DFT results

Compound, Symmetry, System, Theory, Remark, Surface energy per unit area [J/m2]
PdAg2S, Cmcm, (110) surface, RPBE, -, 0.3
(111̄) N₂S₃O₅ surface, "P2₁/c, no. 14", -, r²SCAN+rVV10, -, 0.1
samarium copper phosphide (Sm₄Cu₅P₇), "I4̄2m, no. 121", (114) slab, r²SCAN+rVV10, -, 1.2
SiBr2Cl2, C2/c, (11-2) surface, r²SCAN+rVV10, -, 0.1
silver magnesium indium selenide (AgMg₂InSe₄), "Cm, no. 8", (201̄) slab, DFT-r2SCAN, -, 0.4
copper tantalum sulfide (CuTaS₃), "Pnma, no. 62", (001) slab, r²SCAN+rVV10, -, 0.3
calcium zinc oxide (CaZnO₂), "Pnma, no. 62", (102) slab, DFT-r2SCAN, -, 1.2
LiCuAl2Te4, I-4, (100) surface, DFT-r2SCAN, -, 0.5
Y₂PdZn₁₆ intermetallic, "R3m, no. 160", (101̄1) slab, DFT-r2SCAN, -, 1.3
lithium tantalum niobium oxide (Li₁₆Ta₁₅NbO₄₈), "Cm, no. 8", (010) slab, DFT-r2SCAN, perhaps lowered by a distortion, 0.9
Mg2HgZnS4, I-42m, (110) surface, r²SCAN+rVV10, -, 0.6
rubidium thallium sulfide (RbTlS₄), "P1, no. 1", (010) slab, r²SCAN+rVV10, -, 0.2
scandium nickel silicide (Sc₂NiSi₃), "Fmmm, no. 69", "(110) slab, ISPIN = 1", DFT-r2SCAN, -, 1.4
ZrTiIr intermetallic, "Pnma, no. 62", (001) slab, DFT-r2SCAN, -, 2.1
Fe₁₄CoGa intermetallic, "Cmmm, no. 65", (110) slab, DFT-r2SCAN, -, 2.5
palladium boride (Pd₄B), "C2/c, no. 15", (100) slab, DFT-r2SCAN, -, 1.5
La2GaTe, Cmcm, (010) surface, r²SCAN+rVV10, -, 0.5
(011̄1) anti-CdI2-type dititanium monoxide surface, "P3̄m1, no. 164", -, DFT-PBEsol, -, 1.8
FeNi₂ intermetallic, "Immm, no. 71", (110) slab, DFT-r2SCAN, -, 2.2
YRh₃In₂ intermetallic, "P3̄m1, no. 164", (101̄3) slab, DFT-r2SCAN, -, 1.4
Mg3Pd3Zn2, R3m, (11-23) surface, DFT-r2SCAN, -, 1.1
(112̄0) Zr₉O₂N₄ surface, "P3̄c1, no. 165", -, DFT-r2SCAN, -, 2.4
C6Te2F12, P21/c, (010) surface, DFT-r2SCAN, -, 0.0
(112) AgSbN₂ surface, "I4̄2d, no. 122", -, DFT-r2SCAN, -, 1.1